Simulation summary

Formula, Space group, Functional, Formation energy [eV atom⁻¹]
LaN2Os, "P4/mmm, no. 123", r²SCAN, -0.88
BrClGa, "C2/m, no. 12", r2SCAN+D4, -1.05
NdO4Pt2, "P4_2/mmc, no. 131", r2SCAN+rVV10, -1.73
CdSb2Sn, "P-4m2, no. 115", r2SCAN+rVV10, -0.04
FrNbO6U, "P4_1, no. 76", r²SCAN, -3.00
CrLiNaO4, "Imma, no. 74", r²SCAN, -2.05
MnPtBr6, R-3, r2SCAN+U+rVV10, -0.60
CdSe3Th, "Cmcm, no. 63", r2SCAN+rVV10, -1.49
HSi5Th3, "P-62m, no. 189", r²SCAN, -0.65
Y2ZrO5, P21/c, r²SCAN, -3.80
Ge2P, F-43m, r²SCAN, 0.05
HgO6TeZr, "P312, no. 149", r²SCAN, -1.73
AlOBr, Pca21, r2SCAN+rVV10, -2.40
pyrite-type N2Si, -, r²SCAN, -0.63
TaSeS2, P21/m, vdW-DF3-opt2, -0.82
AsCsZn, "Imma, no. 74", r²SCAN, -0.54
BiTe3Y, "R3m, no. 160", optB86b-vdW, -0.82
Nb2TiZr, "F-43m, no. 216", r²SCAN, 0.08
RbSn2Br5, I4/mcm, r2SCAN+rVV10, -1.16
Br2NNb, "Cmcm, no. 63", r2SCAN+D4, -1.04
RbScTe2, "R-3m, no. 166", r²SCAN, -1.47
Zn2SiSe4, I-4, r2SCAN+rVV10, -0.68
lithium hexafluoroplatinate(IV), "P-31m, no. 162", r²SCAN, -2.34
Fe8HfZr3, "R3m, no. 160", r²SCAN, -0.21